DFT results

r2SCAN meta-GGA predicts that SrLiBi (P6̄m2, no. 187) has a mean electron mass of 0.58 electron masses.
In experiments on unstrained WO3 (P21/c), the electron mass is 0.9 m_e (298 K, approximate value). SOGGA gives hexagonal WO3 (P6/mmm) (+2.25% shear strain between [1-100] and [0001]) a mean electron mass of 0.24 electron masses.
BEEF-vdW gives LiSc2BiO6 (R3) (-2.25% biaxial strain in the (0001) plane) (remark: doubtful) a mean electron mass of 0.78 electron masses.
DFT-LDA gives LaHfPO₆ (P312, no. 149) (using the LaHfSbO₆ cell parameters) a mean electron mass of 0.58 electron masses.